Relaxed structures from a DFT study of Mn on In's site at the P core of the perfect 60° dislocation in InP (F-43m)

They can include metastable forms and reference structures, such as a clean host or a free molecule. Learned potentials proposed many of the starting structures, and made any amorphous part.

The defect in the dipole's cell (In287MnP288, charge +1, net moment 5 μB), relaxed in r2SCAN:
576
Lattice="19.6787 -20.5315 -0.9592 23.5939 20.5315 0.4259 0 0 16.707" pbc="T T T"
P 25.758 -0.475 -0.331
P 23.936 -3.851 -0.053
In 19.062 -2.986 -0.058
P 16.721 -3.885 0.042
In 26.347 -2.992 -0.047
P 21.716 -7.261 0.122
P 29.094 -7.186 0.145
In 24.12 -6.411 0.096
P 31.58 -3.568 0.098
Mn 12.071 -3.148 0.115
P 21.52 -17.538 0.206
In 23.971 -16.653 0.208
P 24.139 -14.089 0.225
In 26.581 -13.25 0.244
P 26.645 -10.667 0.199
In 21.781 -9.821 0.198
In 29.078 -9.797 0.229
In 16.91 -6.429 0.197
In 31.522 -6.223 0.198
In 16.814 -16.695 0.264
P 16.958 -14.143 0.329
In 19.348 -13.248 0.257
P 19.384 -10.692 0.252
In 14.637 -9.879 0.389
P 14.57 -7.357 0.404
In 34.21 -2.895 0.409
P 12.252 -10.725 0.531
In 9.85 -6.515 0.625
P 42.153 -0.474 0.58
In 37.481 0.429 0.613
P 7.445 -7.302 0.747
P 35.007 -0.419 0.693
P 9.929 -4.005 0.763
P 38.007 2.949 0.765
In 5.383 -2.94 0.911
In 33.451 4.058 0.938
In 35.862 7.292 0.884
P 33.444 6.563 0.997
P 6.153 -0.452 1.092
In 1.328 0.46 1.108
P 31.093 3.178 1.067
In 31.037 10.706 1.096
In 8.694 0.412 1.169
P 9.24 2.93 1.198
In 28.67 7.358 1.172
P 28.638 9.885 1.2
P 11.778 6.296 1.283
P 26.32 6.424 1.304
In 14.203 7.228 1.34
P 14.214 9.836 1.267
P 21.49 9.807 1.343
In 16.654 10.676 1.331
In 23.889 10.687 1.305
P 23.958 13.244 1.34
P 16.732 13.258 1.329
In 26.352 14.147 1.289
In 11.802 3.682 1.355
In 26.451 3.878 1.36
P 19.116 6.383 1.392
In 21.522 7.246 1.374
In 19.18 14.09 1.366
P 19.411 16.652 1.432
P 26.564 16.7 1.381
In 21.87 17.538 1.434
P 14.824 -0.545 1.513
P 16.851 2.954 1.472
P 24.11 2.958 1.476
In 19.266 3.818 1.488
In 17.211 0.399 1.63
P 22.164 -0.466 1.743
P 29.319 -0.423 1.724
In 24.529 0.426 1.724
P 20.286 -3.854 2.048
In 22.667 -2.993 2.011
In 31.423 0.854 2.022
P 27.681 -3.805 2.078
In 15.397 -3.059 2.062
In 30.123 -2.896 2.124
P 25.378 -7.246 2.197
In 20.492 -6.407 2.204
In 27.799 -6.382 2.217
P 17.945 -17.583 2.342
In 20.36 -16.665 2.3
P 20.529 -14.108 2.339
In 22.943 -13.235 2.315
P 22.996 -10.67 2.289
P 30.281 -10.713 2.332
In 18.195 -9.828 2.344
In 25.416 -9.82 2.282
P 18.115 -7.281 2.286
P 32.735 -7.159 2.311
P 13.065 -3.909 2.254
In 15.812 -13.255 2.427
P 15.821 -10.72 2.462
In 13.341 -6.419 2.45
In 35.21 -6.389 2.456
P 35.4 -3.812 2.505
In 11.049 -9.89 2.619
In 37.92 -2.998 2.566
P 11.008 -7.38 2.687
P 38.578 -0.492 2.694
In 41.032 0.42 2.676
In 34.05 0.675 2.82
In 6.295 -6.444 2.853
In 8.802 -3.186 2.878
In 36.952 3.913 2.866
P 6.398 -3.906 2.98
P 34.56 3.157 3.004
P 37.017 6.439 2.957
In 32.263 7.376 3.098
P 2.508 -0.436 3.168
In 4.993 0.448 3.19
P 5.496 2.987 3.242
In 29.919 4.046 3.167
P 29.873 6.555 3.246
P 32.224 9.889 3.168
P 9.571 -0.739 3.282
In 7.996 3.798 3.294
P 8.111 6.381 3.292
In 27.453 10.722 3.3
In 13.01 10.751 3.342
P 13.145 2.862 3.444
P 15.459 6.38 3.443
In 10.566 7.206 3.364
In 25.117 7.276 3.395
P 17.868 9.813 3.425
P 25.075 9.826 3.385
In 20.29 10.665 3.433
P 27.491 13.261 3.362
In 22.79 14.108 3.437
P 27.647 3.009 3.454
In 15.565 3.799 3.534
P 22.737 6.39 3.464
In 17.885 7.239 3.472
P 20.372 13.23 3.451
P 23.028 16.665 3.51
In 25.451 17.585 3.481
In 13.585 0.289 3.562
P 20.513 2.962 3.594
In 22.895 3.835 3.552
P 18.506 -0.458 3.763
P 25.758 -0.472 3.847
In 20.892 0.417 3.782
In 28.076 0.498 3.774
P 23.935 -3.848 4.123
In 19.016 -2.98 4.092
In 26.346 -2.99 4.129
P 16.668 -3.881 4.171
P 21.717 -7.258 4.297
P 29.094 -7.19 4.323
In 24.12 -6.408 4.271
P 31.579 -3.569 4.274
P 21.53 -17.542 4.378
In 16.813 -16.695 4.437
In 23.984 -16.67 4.375
P 24.145 -14.102 4.399
In 26.588 -13.266 4.419
In 19.348 -13.245 4.43
P 19.385 -10.69 4.427
P 26.649 -10.678 4.376
In 21.781 -9.818 4.373
In 29.08 -9.801 4.409
In 16.895 -6.421 4.362
In 31.521 -6.225 4.376
P 16.96 -14.145 4.501
In 14.619 -9.844 4.537
P 14.535 -7.31 4.516
In 12.1 -3.149 4.49
P 11.448 -0.681 4.453
In 34.208 -2.895 4.585
P 12.241 -10.705 4.692
P 42.178 -0.476 4.748
In 9.825 -6.611 4.802
In 37.476 0.43 4.785
P 7.413 -7.333 4.929
P 35.005 -0.42 4.867
P 38.006 2.948 4.939
P 9.818 -4.119 4.957
In 5.377 -2.943 5.092
In 33.452 4.064 5.112
In 35.859 7.308 5.054
P 31.094 3.18 5.242
P 33.444 6.57 5.17
P 6.088 -0.459 5.305
In 1.367 0.452 5.263
In 28.662 7.348 5.348
In 31.02 10.682 5.273
In 8.616 0.39 5.354
P 9.231 2.903 5.388
P 14.214 9.831 5.445
P 28.623 9.872 5.377
In 11.803 3.63 5.504
In 26.446 3.873 5.537
P 11.78 6.267 5.459
P 26.313 6.417 5.48
In 14.196 7.22 5.515
P 21.493 9.81 5.52
In 16.653 10.674 5.508
In 23.892 10.688 5.48
P 23.961 13.245 5.516
P 16.733 13.256 5.506
In 19.182 14.09 5.542
In 26.355 14.146 5.464
P 16.861 2.961 5.647
P 19.121 6.391 5.569
In 21.526 7.25 5.551
P 19.417 16.652 5.607
P 26.563 16.696 5.559
In 21.878 17.539 5.606
P 14.934 -0.542 5.729
P 24.104 2.955 5.653
In 19.269 3.829 5.665
In 17.278 0.412 5.837
P 22.139 -0.465 5.911
P 29.322 -0.422 5.898
In 24.51 0.421 5.896
P 20.263 -3.85 6.201
In 22.649 -2.992 6.176
In 31.426 0.856 6.201
P 27.683 -3.804 6.252
In 15.503 -3.023 6.268
In 30.124 -2.895 6.3
P 18.105 -7.277 6.449
P 25.378 -7.245 6.37
In 20.483 -6.403 6.372
In 27.8 -6.381 6.393
P 17.945 -17.585 6.513
In 20.359 -16.665 6.466
P 20.528 -14.108 6.51
In 22.941 -13.234 6.48
P 22.996 -10.669 6.46
P 30.281 -10.727 6.51
In 18.19 -9.827 6.514
In 25.415 -9.818 6.451
P 32.734 -7.163 6.488
In 15.81 -13.249 6.591
P 15.812 -10.711 6.607
In 13.369 -6.513 6.638
In 35.207 -6.392 6.632
P 13.224 -3.994 6.598
P 35.397 -3.814 6.679
In 37.916 -2.999 6.737
In 11.05 -9.912 6.803
In 41.027 0.419 6.832
P 11.013 -7.403 6.874
P 38.574 -0.493 6.863
In 6.29 -6.449 7.038
In 34.054 0.676 6.996
In 36.953 3.916 7.038
In 8.787 -3.175 7.08
P 37.015 6.442 7.125
P 6.387 -3.912 7.166
P 34.561 3.158 7.177
In 29.917 4.042 7.343
In 32.261 7.369 7.275
P 32.221 9.881 7.345
P 2.485 -0.436 7.361
In 4.962 0.45 7.392
P 5.488 2.985 7.427
P 29.87 6.551 7.422
P 9.547 -0.734 7.515
In 7.993 3.78 7.473
P 8.111 6.367 7.475
In 10.571 7.185 7.535
In 13.007 10.745 7.518
In 27.449 10.719 7.479
P 27.487 13.258 7.542
P 13.143 2.846 7.614
P 27.646 3.006 7.63
P 15.456 6.372 7.619
P 22.736 6.39 7.642
In 17.88 7.235 7.648
In 25.116 7.275 7.573
P 17.867 9.809 7.601
P 25.071 9.824 7.563
In 20.289 10.663 7.609
P 20.371 13.228 7.627
In 22.789 14.106 7.613
In 13.573 0.273 7.701
In 15.561 3.789 7.705
In 22.895 3.836 7.731
P 23.026 16.663 7.688
In 25.449 17.582 7.66
P 20.512 2.963 7.773
In 28.073 0.495 7.946
P 18.526 -0.46 7.975
P 25.754 -0.474 8.016
In 20.906 0.421 7.976
P 23.929 -3.849 8.288
In 19.055 -2.981 8.281
In 26.341 -2.991 8.301
In 24.117 -6.41 8.443
P 16.713 -3.884 8.376
In 23.966 -16.648 8.542
P 26.645 -10.667 8.548
In 21.779 -9.82 8.544
P 21.712 -7.259 8.466
P 29.094 -7.189 8.498
In 16.913 -6.429 8.543
P 31.58 -3.569 8.451
P 21.516 -17.538 8.551
In 16.814 -16.696 8.608
P 24.137 -14.085 8.571
In 19.347 -13.249 8.603
In 26.579 -13.249 8.583
P 19.382 -10.693 8.596
In 29.08 -9.801 8.58
In 31.521 -6.225 8.552
P 11.449 -0.68 8.634
P 16.956 -14.143 8.668
In 14.637 -9.895 8.715
P 14.572 -7.37 8.696
In 12.072 -3.141 8.707
In 34.21 -2.895 8.761
P 12.248 -10.727 8.87
P 42.135 -0.476 8.92
In 9.829 -6.627 8.987
P 35.009 -0.419 9.042
In 37.483 0.43 8.96
P 7.415 -7.342 9.108
P 9.806 -4.132 9.148
P 38.006 2.951 9.113
In 35.861 7.289 9.231
In 5.371 -2.943 9.276
In 33.451 4.056 9.288
P 33.443 6.561 9.346
In 1.302 0.465 9.424
P 31.093 3.173 9.417
P 6.079 -0.458 9.508
In 28.663 7.344 9.525
In 31.02 10.672 9.45
In 8.629 0.372 9.605
P 9.224 2.889 9.586
P 11.778 6.244 9.639
P 14.21 9.823 9.622
P 28.622 9.869 9.555
In 26.349 14.141 9.643
In 11.797 3.599 9.675
In 26.448 3.873 9.713
P 19.113 6.381 9.746
P 26.313 6.417 9.657
In 14.191 7.21 9.689
In 21.52 7.244 9.728
P 21.487 9.805 9.697
In 16.648 10.669 9.684
In 23.886 10.684 9.657
P 23.955 13.241 9.694
P 16.728 13.252 9.683
In 19.176 14.086 9.717
P 26.558 16.692 9.74
P 16.848 2.945 9.826
P 24.107 2.955 9.83
In 19.261 3.816 9.843
P 19.404 16.648 9.781
In 21.861 17.536 9.777
P 14.87 -0.557 9.955
In 17.241 0.392 10.026
P 22.163 -0.467 10.09
P 29.318 -0.424 10.073
In 24.527 0.423 10.074
P 20.29 -3.856 10.386
P 27.678 -3.805 10.426
In 22.671 -2.994 10.356
In 31.426 0.848 10.37
P 25.374 -7.244 10.545
In 15.527 -3.022 10.46
In 30.121 -2.897 10.475
In 20.356 -16.666 10.647
P 22.991 -10.668 10.638
In 25.411 -9.817 10.628
P 18.119 -7.289 10.628
In 20.495 -6.409 10.551
In 27.797 -6.381 10.567
P 17.941 -17.581 10.692
P 20.525 -14.108 10.689
In 22.938 -13.232 10.662
P 30.279 -10.723 10.683
In 18.196 -9.837 10.691
P 32.733 -7.163 10.664
P 13.269 -4.07 10.725
In 15.815 -13.267 10.771
P 15.823 -10.733 10.794
In 13.387 -6.589 10.801
In 35.207 -6.392 10.809
P 35.397 -3.814 10.857
In 37.916 -2.998 10.917
In 11.053 -9.94 10.98
P 38.573 -0.492 11.045
In 41.026 0.422 11.023
P 11.017 -7.431 11.051
In 6.29 -6.461 11.216
In 34.053 0.674 11.172
In 36.953 3.91 11.217
P 6.389 -3.92 11.343
In 8.799 -3.219 11.294
P 37.015 6.436 11.307
P 34.559 3.155 11.356
P 2.403 -0.432 11.517
In 4.836 0.488 11.505
In 29.918 4.035 11.519
In 32.26 7.357 11.452
P 32.22 9.868 11.52
P 5.464 3.002 11.591
In 7.965 3.826 11.632
P 8.098 6.399 11.64
P 29.869 6.543 11.598
In 10.565 7.192 11.7
In 25.115 7.273 11.749
P 25.069 9.823 11.739
In 13.007 10.746 11.693
In 27.447 10.716 11.655
P 27.484 13.255 11.719
P 9.563 -0.784 11.85
P 13.12 2.829 11.822
P 27.645 3.003 11.806
P 15.447 6.362 11.797
P 22.735 6.39 11.818
In 17.875 7.228 11.825
P 17.861 9.802 11.778
In 20.283 10.658 11.785
P 20.363 13.223 11.803
In 22.779 14.102 11.788
In 25.418 17.578 11.826
P 20.515 2.962 11.948
In 15.559 3.781 11.888
In 22.897 3.836 11.906
P 23.002 16.659 11.861
In 13.684 0.31 12.032
P 18.55 -0.465 12.136
In 20.924 0.421 12.145
In 28.077 0.493 12.125
P 25.758 -0.476 12.198
P 16.743 -3.9 12.545
P 23.935 -3.85 12.474
In 19.078 -2.983 12.46
In 26.346 -2.993 12.481
P 21.715 -7.26 12.65
In 24.119 -6.411 12.624
P 31.578 -3.569 12.626
P 21.516 -17.537 12.734
In 23.966 -16.655 12.728
P 26.643 -10.665 12.726
In 21.779 -9.821 12.726
P 29.092 -7.188 12.673
In 16.92 -6.446 12.718
In 31.52 -6.224 12.727
In 16.813 -16.696 12.792
P 24.136 -14.09 12.752
In 19.347 -13.249 12.784
In 26.576 -13.247 12.767
P 19.382 -10.692 12.78
In 29.077 -9.798 12.755
P 16.956 -14.144 12.856
In 14.641 -9.908 12.897
P 14.581 -7.386 12.883
In 12.149 -3.462 12.887
In 34.209 -2.895 12.938
P 11.54 -0.945 12.871
P 12.247 -10.725 13.059
P 42.146 -0.475 13.109
In 37.479 0.429 13.141
In 9.826 -6.697 13.176
P 35.006 -0.419 13.221
P 7.402 -7.367 13.284
P 9.803 -4.207 13.338
P 38.006 2.948 13.293
In 5.336 -2.951 13.43
In 35.86 7.29 13.413
In 33.452 4.056 13.468
P 33.443 6.561 13.527
P 5.897 -0.427 13.612
In 1.321 0.463 13.633
P 31.093 3.175 13.597
In 31.013 10.65 13.626
In 8.309 0.461 13.677
P 9.165 2.908 13.729
In 28.659 7.335 13.701
P 28.614 9.858 13.731
P 11.764 6.26 13.812
P 26.309 6.411 13.834
P 14.208 9.823 13.797
In 23.886 10.684 13.834
In 26.341 14.141 13.816
In 11.755 3.628 13.859
In 26.447 3.868 13.889
P 19.117 6.387 13.922
In 14.188 7.21 13.867
In 21.523 7.247 13.904
P 21.487 9.807 13.873
In 16.648 10.668 13.861
P 23.949 13.241 13.869
P 16.728 13.251 13.86
In 19.176 14.086 13.896
P 26.528 16.694 13.906
P 16.859 2.951 14.005
P 24.105 2.952 14.006
In 19.271 3.826 14.019
P 19.406 16.649 13.962
In 21.864 17.538 13.963
P 14.979 -0.557 14.145
In 17.322 0.41 14.199
P 22.158 -0.468 14.272
P 29.321 -0.423 14.253
In 24.524 0.42 14.253
In 22.668 -2.995 14.54
P 20.286 -3.856 14.576
P 27.681 -3.805 14.606
In 15.54 -3.066 14.617
In 31.426 0.852 14.554
P 25.376 -7.244 14.725
In 20.492 -6.409 14.733
In 27.799 -6.381 14.745
In 30.123 -2.896 14.654
In 20.357 -16.665 14.831
In 22.94 -13.233 14.842
P 22.994 -10.669 14.817
In 25.413 -9.817 14.809
P 18.115 -7.284 14.816
P 32.734 -7.16 14.84
P 17.942 -17.582 14.873
P 20.526 -14.107 14.869
P 30.279 -10.714 14.859
In 18.193 -9.833 14.874
In 15.813 -13.257 14.957
P 15.817 -10.721 14.99
In 13.415 -6.591 15.002
In 35.208 -6.39 14.985
P 13.309 -4.091 14.997
P 35.397 -3.813 15.035
In 37.916 -2.998 15.096
In 11.054 -9.924 15.171
P 11.443 -1.004 15.207
P 38.572 -0.492 15.224
In 41.025 0.422 15.205
P 11.034 -7.417 15.252
In 6.273 -6.477 15.386
In 8.733 -3.231 15.437
In 34.054 0.675 15.352
In 36.954 3.911 15.396
P 6.338 -3.94 15.496
P 34.561 3.156 15.534
P 37.017 6.437 15.487
In 32.262 7.364 15.632
P 9.341 -0.723 15.66
P 2.453 -0.433 15.722
In 29.917 4.041 15.698
P 32.223 9.876 15.701
In 4.909 0.477 15.77
P 5.474 3.002 15.78
In 7.973 3.819 15.82
P 8.1 6.396 15.824
P 29.87 6.549 15.777
In 27.444 10.709 15.833
In 10.56 7.205 15.882
In 25.115 7.271 15.927
P 25.066 9.819 15.916
In 13.008 10.75 15.87
P 27.47 13.246 15.891
P 13.111 2.886 15.99
P 27.646 3.006 15.984
P 15.451 6.372 15.972
P 22.735 6.389 15.996
In 17.88 7.233 16.002
P 17.864 9.807 15.955
In 20.287 10.661 15.963
P 20.367 13.226 15.981
In 22.784 14.105 15.968
P 23.015 16.662 16.043
In 25.435 17.582 16.017
In 13.569 0.354 16.061
P 20.516 2.962 16.125
In 15.567 3.792 16.065
In 22.898 3.836 16.083
P 18.548 -0.464 16.33
In 20.923 0.422 16.332
In 28.077 0.495 16.303
